Simulation summary

## amorphous-phase Ga2O3, Ga atom (neighbours O at 1.85, 1.87 and 1.91 Å; H at 1.54 Å; nearest metal Ga at 3.02 Å; 1.54 Å from the defect) at interstitial H (charge -1; as H on metal; nearest metals Ga at 1.5 Å, Ga at 2.2 Å, Ga at 2.7 Å, Ga at 2.8 Å and Ga at 2.9 Å)
r2SCAN results
remark: not checked against measurements; a learned potential made the glass; usually not the lowest form at this charge; without the cell's charged background, about 0.2 eV higher per unit of positive charge; with the core hole its sign may differ
initial-state Ga 1s binding-energy shift (relative to its element's mean in the defect-free film): -0.13 eV
initial-state Ga 1s binding-energy shift (relative to the same atom without the defect): 0.14 eV

## a-Ga-Zn-O (cation ratio Ga:Zn = 5:1), Ga atom (bonded to 4 O; to 5 O without the defect; 2.21 Å from the defect) at an O vacancy (charge 0; the missing O was bonded to 3 Ga; nearest metals Ga at 1.5 Å, Ga at 1.6 Å, Ga at 2.2 Å, Ga at 3.1 Å and Zn at 3.5 Å)
r2SCAN results
remark: not checked against measurements; a learned potential made the glass; with the core hole its sign may differ
initial-state Ga 1s binding-energy shift (relative to its element's mean in the defect-free film): 0.27 eV
initial-state Ga 1s binding-energy shift (relative to the same atom without the defect): 0.22 eV

## a-In-Ga-O (cation ratio In:Ga = 1:1), Ga atom (bonded to 5 O; 2.78 Å from the defect) at interstitial H (charge +1; as a hydroxyl; nearest metals Ga at 2.5 Å, In at 2.7 Å, In at 2.7 Å, Ga at 2.8 Å and In at 3.1 Å)
r2SCAN results
remark: not checked against measurements; a learned potential made the glass; without the cell's charged background, about 0.2 eV higher per unit of positive charge; with the core hole its sign may differ
initial-state Ga 1s binding-energy shift (relative to its element's mean in the defect-free film): -0.10 eV
initial-state Ga 1s binding-energy shift (relative to the same atom without the defect): -0.01 eV

## amorphous In-Ga-Zn oxide (In:Ga:Zn = 1:3:2), Ga atom (bonded to 4 O; 3.92 Å from the defect) at an O vacancy (charge 0; the missing O was bonded to 1 In, 1 Ga and 2 Zn; nearest metals In at 1.5 Å, Zn at 1.8 Å, Ga at 2.0 Å, Zn at 2.5 Å and Ga at 3.6 Å)
r2SCAN results
remark: not checked against measurements; a learned potential made the glass; with the core hole its sign may differ
initial-state Ga 1s binding-energy shift (relative to its element's mean in the defect-free film): -0.29 eV
initial-state Ga 1s binding-energy shift (relative to the same atom without the defect): -0.04 eV